Simulation summary

amorphous Si3N4 with 4.3 NH2 and 4.3 NH per nm², N atom (in a molecule with no bond to the surface; bonded to 2 H and C; accepting an H bond from N, donating 2 H bonds to N) of intact adsorbed aniline, coverage 0.86 per nm²; r²SCAN ΔSCF on r²SCAN+rVV10 geometries (remark: its lab check passed, but had no case like this; one small patch, and a learned potential made the glass; the surface is metastable, as it has a lower form); BE(N 1s) relative to E_vac of the surface prior to adsorption (single-line experimental calibration) 402.83 eV; N 1s core-level shift with respect to the substrate line 1.81 eV; initial-state contribution to the N 1s core-level shift relative to the substrate peak 1.08 eV; relaxation contribution to the N 1s chemical shift with respect to the substrate peak 0.73 eV